Simulation summary

According to r²SCAN+D3(BJ), a neutral Ba vacancy (next to 8 Ba, 3 Ga and 4 Ge) in Ba4Ga3Ge (space group Pmm2) (32-atom cell, from the pure elements) has a defect formation energy of 2.20 eV.